First-principles data

When Cs4TlI5 [I4] is calculated with DFT (r2SCAN) (remark: doubtful), the hole effective mass m$_h$* harmonically averaged over directions is 2.571 m₀.